Computed values

At the r2SCAN meta-GGA level, Cd in Fm-3m shows an E_form of 0.0 eV/atom. In experiments on Cd (α), the formation enthalpy is -0.00607 eV/atom (298 K, relative to gamma Cd).

According to HSE06 hybrid DFT, ZnBeSi2N4 in #7 has an E_form of -1.1 eV/atom.

At the r2SCAN meta-GGA level, Ti8Ga4CN3 in #164 shows an E_form of -1.2 eV/atom.

At the r2SCAN meta-GGA level, Co4Ga3Ge in #123 shows an E_form of -0.1 eV/atom.